Calculated properties

With r2SCAN, we obtain for a Zn atom (bonded to 4 O; 3.72 Å from the defect) at an O vacancy (charge 0; the missing O was bonded to 1 In, 1 Ga and 2 Zn; nearest metals Ga at 1.5 Å, In at 1.9 Å, Zn at 2.2 Å, Zn at 2.5 Å and In at 3.5 Å) in non-crystalline InGaZnO4 formed by cooling at 270 kelvin per picosecond (remark: not checked against measurements; a learned potential made the glass; with the core hole its sign may differ) an initial-state Zn 1s core-level shift (CLS) from the mean Zn binding energy in the defect-free film of 0.25 eV and a Zn 1s binding energy shift in the initial-state approximation, relative to the same atom without the defect of 0.08 eV. Calculations on a Zn atom (bonded to 5 O; 3.89 Å from the defect) at interstitial H (charge -1; as H on metal; nearest metals Zn at 1.6 Å, Zn at 1.8 Å, In at 2.9 Å, Zn at 3.0 Å and In at 3.3 Å) in amorphous In-Ga-Zn-O (In:Ga:Zn = 1:1:4) with r2SCAN (remark: not checked against measurements; a learned potential made the glass; usually not the lowest form at this charge; without the cell's charged background, about 0.2 eV higher per unit of positive charge; with the core hole its sign may differ) yield an initial-state Zn 1s core-level shift (CLS) from the mean Zn binding energy in the defect-free film of -0.35 eV and a Zn 1s binding energy shift in the initial-state approximation, relative to the same atom without the defect of -0.03 eV. With r2SCAN, we obtain for a Zn atom (bonded to 4 O; 3.11 Å from the defect) at interstitial H (charge -1; as H on metal; nearest metals Zn at 1.7 Å, In at 2.0 Å, In at 3.0 Å, Zn at 3.1 Å and In at 3.5 Å) in amorphous In-Ga-Zn oxide (In:Ga:Zn = 5:1:3) (remark: not checked against measurements; a learned potential made the glass; usually not the lowest form at this charge; without the cell's charged background, about 0.2 eV higher per unit of positive charge; with the core hole its sign may differ) an initial-state Zn 1s core-level shift (CLS) from the mean Zn binding energy in the defect-free film of -0.08 eV and a Zn 1s binding energy shift in the initial-state approximation, relative to the same atom without the defect of 0.01 eV. With r2SCAN, we obtain for a Zn atom (bonded to 5 O; 3.90 Å from the defect) at an O vacancy (charge +2; the missing O was bonded to 2 In and 2 Zn; nearest metals In at 1.8 Å, Zn at 2.2 Å, Zn at 2.5 Å, In at 2.9 Å and Zn at 3.2 Å) in indium zinc oxide (amorphous, 1 In per 5 Zn) (remark: not checked against measurements; a learned potential made the glass; without the cell's charged background, about 0.2 eV higher per unit of positive charge; with the core hole its sign may differ) an initial-state Zn 1s core-level shift (CLS) from the mean Zn binding energy in the defect-free film of -0.24 eV and a Zn 1s binding energy shift in the initial-state approximation, relative to the same atom without the defect of -0.03 eV. Calculations on a Zn atom (bonded to 4 O; 2.79 Å from the defect) at interstitial H (charge -1; as H on metal; nearest metals Zn at 1.6 Å, Zn at 1.7 Å, Zn at 2.6 Å, Zn at 2.6 Å and Zn at 2.8 Å) in indium zinc oxide (amorphous, 1 In per 3 Zn) with r2SCAN (remark: not checked against measurements; a learned potential made the glass; usually not the lowest form at this charge; includes a lasting rearrangement of the glass; without the cell's charged background, about 0.2 eV higher per unit of positive charge; with the core hole its sign may differ) yield an initial-state Zn 1s core-level shift (CLS) from the mean Zn binding energy in the defect-free film of -0.01 eV and a Zn 1s binding energy shift in the initial-state approximation, relative to the same atom without the defect of -0.54 eV. With r2SCAN, we obtain for a Zn atom (bonded to 4 O; 3.74 Å from the defect) at an O vacancy holding two H (charge 0; as two H on metals; the missing O was bonded to 4 Zn; nearest metals Zn at 1.7 Å, Zn at 1.8 Å, Zn at 2.8 Å, Zn at 2.9 Å and Zn at 3.7 Å) in gallium zinc oxide (amorphous, 1 Ga per 5 Zn) (remark: not checked against measurements; a learned potential made the glass; with the core hole its sign may differ) an initial-state Zn 1s core-level shift (CLS) from the mean Zn binding energy in the defect-free film of -0.42 eV and a Zn 1s binding energy shift in the initial-state approximation, relative to the same atom without the defect of 0.10 eV. With r2SCAN, we obtain for a Zn atom (bonded to 4 O; 3.63 Å from the defect) at an O vacancy holding one H (charge +1; as H on metal; the missing O was bonded to 3 In and 1 Zn; nearest metals In at 2.1 Å, In at 2.3 Å, Zn at 2.3 Å, In at 2.4 Å and Zn at 3.2 Å) in amorphous In-Ga-Zn-O (In:Ga:Zn = 4:2:3) (remark: not checked against measurements; a learned potential made the glass; without the cell's charged background, about 0.2 eV higher per unit of positive charge; with the core hole its sign may differ) an initial-state Zn 1s core-level shift (CLS) from the mean Zn binding energy in the defect-free film of 0.32 eV and a Zn 1s binding energy shift in the initial-state approximation, relative to the same atom without the defect of 0.03 eV. Calculations on a Zn atom (bonded to 4 O; 3.52 Å from the defect) at interstitial H (charge -1; as a hydroxyl; nearest metals Zn at 2.5 Å, Zn at 2.6 Å, Ga at 2.9 Å, In at 3.4 Å and Ga at 3.5 Å) in amorphous In-Ga-Zn-O (In:Ga:Zn = 1:1:2) with r2SCAN (remark: not checked against measurements; a learned potential made the glass; metals trap two of the electrons, and in HSE06 such forms are almost never as stable as charge +1; without the cell's charged background, about 0.2 eV higher per unit of positive charge; with the core hole its sign may differ) yield an initial-state Zn 1s core-level shift (CLS) from the mean Zn binding energy in the defect-free film of 0.08 eV and a Zn 1s binding energy shift in the initial-state approximation, relative to the same atom without the defect of -0.01 eV. Calculations on a Zn atom (bonded to 4 O; to 5 O without the defect; 3.99 Å from the defect) at interstitial H (charge -1; as H on metal; nearest metals Zn at 1.6 Å, In at 1.9 Å, Zn at 2.4 Å, Zn at 2.7 Å and In at 2.8 Å) in amorphous In-Zn oxide (In:Zn = 1:1) with r2SCAN (remark: not checked against measurements; a learned potential made the glass; usually not the lowest form at this charge; without the cell's charged background, about 0.2 eV higher per unit of positive charge; with the core hole its sign may differ) yield an initial-state Zn 1s core-level shift (CLS) from the mean Zn binding energy in the defect-free film of 0.25 eV and a Zn 1s binding energy shift in the initial-state approximation, relative to the same atom without the defect of 0.28 eV. With r2SCAN, we obtain for a Zn atom (bonded to 5 O; 3.28 Å from the defect) at an O vacancy holding two H (charge 0; as two H on metals; the missing O was bonded to 1 In, 1 Ga and 1 Zn; nearest metals Ga at 2.2 Å, Zn at 2.2 Å, In at 2.3 Å, Zn at 3.3 Å and Zn at 3.5 Å) in amorphous In-Ga-Zn-O (In:Ga:Zn = 1:3:6) (remark: not checked against measurements; a learned potential made the glass; with the core hole its sign may differ) an initial-state Zn 1s core-level shift (CLS) from the mean Zn binding energy in the defect-free film of -0.02 eV and a Zn 1s binding energy shift in the initial-state approximation, relative to the same atom without the defect of -0.12 eV. Calculations on a Zn atom (bonded to 4 O; 3.98 Å from the defect) at interstitial H (charge +1; as a hydroxyl; nearest metals In at 2.7 Å, Ga at 2.9 Å, In at 2.9 Å, Ga at 3.2 Å and Ga at 3.3 Å) in amorphous In-Ga-Zn-O (In:Ga:Zn = 1:2:1) with r2SCAN (remark: not checked against measurements; a learned potential made the glass; includes a lasting rearrangement of the glass; without the cell's charged background, about 0.2 eV higher per unit of positive charge; with the core hole its sign may differ) yield an initial-state Zn 1s core-level shift (CLS) from the mean Zn binding energy in the defect-free film of -0.12 eV and a Zn 1s binding energy shift in the initial-state approximation, relative to the same atom without the defect of 0.04 eV. With r2SCAN, we obtain for a Zn atom (bonded to 4 O; 3.67 Å from the defect) at an O vacancy holding one H (charge +1; as H on metal; the missing O was bonded to 2 In and 2 Zn; nearest metals Zn at 1.8 Å, Zn at 1.9 Å, In at 2.2 Å, In at 2.6 Å and Ga at 3.4 Å) in amorphous In-Ga-Zn-O (In:Ga:Zn = 2:1:2) (remark: not checked against measurements; a learned potential made the glass; without the cell's charged background, about 0.2 eV higher per unit of positive charge; with the core hole its sign may differ) an initial-state Zn 1s core-level shift (CLS) from the mean Zn binding energy in the defect-free film of 0.37 eV and a Zn 1s binding energy shift in the initial-state approximation, relative to the same atom without the defect of 0.03 eV. With r2SCAN, we obtain for a Zn atom (bonded to 4 O; 3.67 Å from the defect) at an O vacancy holding one H (charge -1; as H on metal; the missing O was bonded to 3 In; nearest metals In at 1.5 Å, In at 2.2 Å, Ga at 2.5 Å, In at 2.7 Å and In at 3.5 Å) in amorphous In-Ga-Zn-O (In:Ga:Zn = 3:1:2) (remark: not checked against measurements; a learned potential made the glass; it may ionize in a larger cell; metals trap two of the electrons, and in HSE06 such forms are almost never as stable as charge +1; includes a lasting rearrangement of the glass; without the cell's charged background, about 0.2 eV higher per unit of positive charge; with the core hole its sign may differ) an initial-state Zn 1s core-level shift (CLS) from the mean Zn binding energy in the defect-free film of 0.13 eV and a Zn 1s binding energy shift in the initial-state approximation, relative to the same atom without the defect of -0.07 eV. With r2SCAN, we obtain for a Zn atom (bonded to 4 O; 3.87 Å from the defect) at an O vacancy holding one H (charge +1; as H on metal; the missing O was bonded to 1 In and 2 Ga; nearest metals Ga at 1.9 Å, Ga at 1.9 Å, In at 2.7 Å, Zn at 3.4 Å and In at 3.5 Å) in amorphous In-Ga-Zn-O (In:Ga:Zn = 1:3:2) (remark: not checked against measurements; a learned potential made the glass; without the cell's charged background, about 0.2 eV higher per unit of positive charge; with the core hole its sign may differ) an initial-state Zn 1s core-level shift (CLS) from the mean Zn binding energy in the defect-free film of 0.06 eV and a Zn 1s binding energy shift in the initial-state approximation, relative to the same atom without the defect of 0.12 eV. With r2SCAN, we obtain for a Zn atom (bonded to 4 O; 2.60 Å from the defect) at an O vacancy (charge 0; the missing O was bonded to 1 In and 2 Zn; nearest metals In at 1.7 Å, Zn at 1.7 Å, Zn at 2.6 Å, In at 3.5 Å and In at 3.6 Å) in indium zinc oxide (amorphous, 5 In per 1 Zn) (remark: not checked against measurements; a learned potential made the glass; with the core hole its sign may differ) an initial-state Zn 1s core-level shift (CLS) from the mean Zn binding energy in the defect-free film of 0.48 eV and a Zn 1s binding energy shift in the initial-state approximation, relative to the same atom without the defect of 0.57 eV. Calculations on a Zn atom (bonded to 4 O; 3.48 Å from the defect) at an O vacancy (charge 0; the missing O was bonded to 4 Zn; nearest metals Zn at 1.5 Å, Zn at 1.5 Å, Zn at 1.8 Å, Ga at 2.9 Å and Zn at 3.0 Å) in gallium zinc oxide (amorphous, 1 Ga per 2 Zn) with r2SCAN (remark: not checked against measurements; a learned potential made the glass; with the core hole its sign may differ) yield an initial-state Zn 1s core-level shift (CLS) from the mean Zn binding energy in the defect-free film of -0.40 eV and a Zn 1s binding energy shift in the initial-state approximation, relative to the same atom without the defect of -0.10 eV. Calculations on a Zn atom (neighbours O at 1.91, 1.96, 2.02 and 2.08 Å; nearest metal In at 3.06 Å; 2.66 Å from the defect) at interstitial H (charge +1; as a hydroxyl; nearest metals In at 2.5 Å, In at 2.7 Å, Zn at 2.7 Å, In at 2.9 Å and In at 3.1 Å) in amorphous In-Ga-Zn oxide (In:Ga:Zn = 10:1:1) with r2SCAN (remark: not checked against measurements; a learned potential made the glass; without the cell's charged background, about 0.2 eV higher per unit of positive charge; with the core hole its sign may differ) yield an initial-state Zn 1s core-level shift (CLS) from the mean Zn binding energy in the defect-free film of 0.45 eV and a Zn 1s binding energy shift in the initial-state approximation, relative to the same atom without the defect of 0.72 eV.